DFT results

- vitreous InGaZnO$_4$, reaction Zn-O + HCl → Zn-Cl + H-O of one molecule with one Zn-O bond, at one Zn–O bond of 1.92 Å, chosen for a low-energy transition state, attacked Zn 4-coordinate in O, leaving O bonded to 2 Ga and 1 Zn at 122° and 123° to the bond, post-reaction structure: r2SCAN+rVV10 (remark: a learned potential made the glass; other bonds change too; the molecule falls apart with no barrier; the attacked bond doesn't fully break) leaving-group distance d(Zn–O_lg) at the attacked Zn 2.24 angstrom, Zn–Cl distance (attacked atom to the molecule's Cl) 2.27 angstrom, separation of the migrating hydrogen from the molecule-derived chlorine 2.88 angstrom, separation between the departing oxygen and the hydrogen being transferred 1.06 angstrom
- vitreous Zn$_2$SiO$_4$, reaction Zn-O + H2 → Zn-H + H-O of one molecule with one Zn-O bond, bond length 2.07 Å (representative site), attacked Zn bonded to 5 O, leaving O bonded to 1 Si and 3 Zn, angles to the bond 96°, 117° and 121°, precursor state with the molecule alongside: r2SCAN+rVV10 (remark: a learned potential made the glass) leaving-group distance d(Zn–O_lg) at the attacked Zn 2.18 angstrom, Zn–H distance (attacked atom to the molecule's attacking atom) 2.27 angstrom, distance between the attacking H of the molecule and the transferred H 0.76 angstrom, separation between the departing oxygen and the hydrogen being transferred 2.05 angstrom